With RPBE, we obtain for the (010) surface of Sc2CoSn6 (Cmmm) an E_ads(H) from RPBE of 0.24 eV. Calculations on the (001) surface of RbFe2As2 (I4/mmm) with RPBE yield an E_ads(H) from RPBE of 0.58 eV, a RPBE E_ad(OH) of -0.45 eV and a RPBE adsorption energy of H relative to that of OH of 1.02 eV. Calculations on the BaCr2O4(010) surface (Pmmn, #59) with RPBE yield an E_ads(H) from RPBE of 0.15 eV. Calculations on the CaPtSi3(100) surface (I4mm, #107) with RPBE yield an E_ads(H) from RPBE of -0.25 eV. With RPBE, we obtain for the Cu2CdSnTe3S(010) surface (Cm, #8) (remark: relaxed again to a volume 9% larger than its try's) an E_ads(H) from RPBE of 0.48 eV. With RPBE, we obtain for the Mg2Co5B4(010) surface (Fmmm, #69) an E_ads(H) from RPBE of -0.67 eV, an E_ads(S) from RPBE of -2.497 eV and a difference in energy of adsorption (H minus S) at the GGA-RPBE level of 1.83 eV. Calculations on the Ca3Mg7Ag4(112) surface (C2/m, #12) with RPBE yield an E_ads(H) from RPBE of -0.30 eV, a RPBE E_ad(CO) of -0.36 eV and a RPBE adsorption energy of H relative to that of CO of 0.06 eV. Calculations on the FeCo3Al2(01-12) surface (P-3m1, #164) (slab: large) with RPBE yield an E_ads(H) from RPBE of -0.64 eV, an E_ads(N) from RPBE of -0.61 eV and a difference in energy of adsorption (H minus N) at the GGA-RPBE level of -0.03 eV. With RPBE, we obtain for the (001) surface plane of copper oxysulfate (Cu2O(SO4)) (C2/m, #12) (slab: large) (remark: relaxed again to a c axis 7% longer than its try's) an E_ads(H) from RPBE of -1.02 eV. Calculations on the Pt2Bi3Sb(100) surface (P21, #4) (slab: large) with RPBE yield an E_ads(H) from RPBE of 0.11 eV, a RPBE E_ad(CO) of -0.60 eV and a RPBE adsorption energy of H relative to that of CO of 0.71 eV. Calculations on the UNi4Cu(111) surface (F-43m, #216) with RPBE yield an E_ads(H) from RPBE of -0.59 eV, an E_ads(S) from RPBE of -2.02 eV and a difference in energy of adsorption (H minus S) at the GGA-RPBE level of 1.43 eV. Calculations on the Mn11Sb8(100) surface (Pnma, #62) with RPBE yield an E_ads(H) from RPBE of -0.56 eV, an E_ads(S) from RPBE of -2.26 eV and a difference in energy of adsorption (H minus S) at the GGA-RPBE level of 1.70 eV.